Simulation summary

formula  case  method  remark  interaction energy (0.7 Å apart) [eV]  interaction energy (0.8 Å apart) [eV]  interaction energy (0.9 Å apart) [eV]  interaction energy (1 Å apart) [eV]  interaction energy (1.1 Å apart) [eV]  interaction energy (1.2 Å apart) [eV]
gallium–silver neutral-atom pair in isolation  lowest electronic state found, relative to the separate atoms  scalar-relativistic r2SCAN  not checked against measurements  665.6  407.9  257.0  163.4  102.8  63.92